Cu5Au in Amm2, No. 38 | DFT (r2SCAN) | bare Drude plasma energy 7.85 eV | minimum principal-axis bare plasma energy ħω_p,min 7.28 eV | negative of the ratio of the real to the imaginary part of the permittivity at 633 nm 0.82 | solar energy absorption of an opaque layer 23 % | visible light transmission (VLT) through a 10 nm film 31 % | hyperbolic window width 0.00 eV
CaNi6Ge4 in P-6m2, No. 187 | DFT (r2SCAN) | bare Drude plasma energy 3.18 eV | minimum principal-axis bare plasma energy ħω_p,min 2.86 eV | lowest plasmon excitation energy 17.76 eV | negative of the ratio of the real to the imaginary part of the permittivity at 633 nm 0.10 | solar energy absorption of an opaque layer 43 % | visible light transmission (VLT) through a 10 nm film 27 %
La2Ru2Zn3 in C2/m | DFT (r2SCAN) | bare Drude plasma energy 2.83 eV | minimum principal-axis bare plasma energy ħω_p,min 2.09 eV | lowest plasmon excitation energy 12.44 eV | solar energy absorption of an opaque layer 43 % | visible light transmission (VLT) through a 10 nm film 24 % | hyperbolic window width 0.00 eV
NiPdF2 in R-3m, No. 166 | r2SCAN+U+rVV10 | bare Drude plasma energy 3.12 eV | minimum principal-axis bare plasma energy ħω_p,min 0.09 eV | lowest plasmon excitation energy 3.78 eV | transparency window width above the plasmon energy 0.00 eV | negative of the ratio of the real to the imaginary part of the permittivity at 633 nm 0.48 | solar energy absorption of an opaque layer 53 %
Ti4SnN2Se in P-6m2, No. 187 | DFT (r2SCAN) | bare Drude plasma energy 4.30 eV | minimum principal-axis bare plasma energy ħω_p,min 2.69 eV | lowest plasmon excitation energy 16.04 eV | negative of the ratio of the real to the imaginary part of the permittivity at 633 nm 0.05 | solar energy absorption of an opaque layer 43 % | visible light transmission (VLT) through a 10 nm film 29 %
Y4Ga2Ge5 in P2/m | DFT (r2SCAN) | bare Drude plasma energy 3.87 eV | minimum principal-axis bare plasma energy ħω_p,min 3.20 eV | lowest plasmon excitation energy 14.96 eV | negative of the ratio of the real to the imaginary part of the permittivity at 633 nm 0.06 | solar energy absorption of an opaque layer 44 % | visible light transmission (VLT) through a 10 nm film 21 %
Ni2RhSb in P4/mmm, No. 123 | DFT (r2SCAN) | bare Drude plasma energy 2.94 eV | minimum principal-axis bare plasma energy ħω_p,min 2.43 eV | lowest plasmon excitation energy 16.49 eV | negative of the ratio of the real to the imaginary part of the permittivity at 633 nm 0.23 | solar energy absorption of an opaque layer 37 % | visible light transmission (VLT) through a 10 nm film 17 %
PdAuGa4 in P4/mmm, No. 123 | DFT (r2SCAN) | bare Drude plasma energy 7.89 eV | minimum principal-axis bare plasma energy ħω_p,min 7.77 eV | lowest plasmon excitation energy 14.54 eV | negative of the ratio of the real to the imaginary part of the permittivity at 633 nm 0.81 | solar energy absorption of an opaque layer 25 % | visible light transmission (VLT) through a 10 nm film 29 %
YbRh2Si2 in I4/mmm | DFT (r2SCAN) | bare Drude plasma energy 3.99 eV | minimum principal-axis bare plasma energy ħω_p,min 3.54 eV | lowest plasmon excitation energy 16.94 eV | negative of the ratio of the real to the imaginary part of the permittivity at 633 nm 0.10 | solar energy absorption of an opaque layer 41 % | visible light transmission (VLT) through a 10 nm film 30 %
YCo2B2C in I4/mmm, No. 139 | DFT (r2SCAN) | bare Drude plasma energy 3.19 eV | minimum principal-axis bare plasma energy ħω_p,min 2.71 eV | lowest plasmon excitation energy 19.36 eV | solar energy absorption of an opaque layer 43 % | visible light transmission (VLT) through a 10 nm film 20 % | hyperbolic window width 0.00 eV
Zr2AuP in R-3m, No. 166 | DFT (r2SCAN) | bare Drude plasma energy 3.00 eV | minimum principal-axis bare plasma energy ħω_p,min 2.86 eV | lowest plasmon excitation energy 16.19 eV | solar energy absorption of an opaque layer 46 % | visible light transmission (VLT) through a 10 nm film 31 % | hyperbolic window width 0.00 eV
Mg9In2Sn in P4/mmm, No. 123 | DFT (r2SCAN) | bare Drude plasma energy 6.98 eV | minimum principal-axis bare plasma energy ħω_p,min 6.66 eV | lowest plasmon excitation energy 11.73 eV | negative of the ratio of the real to the imaginary part of the permittivity at 633 nm 1.1 | solar energy absorption of an opaque layer 20 % | visible light transmission (VLT) through a 10 nm film 16 %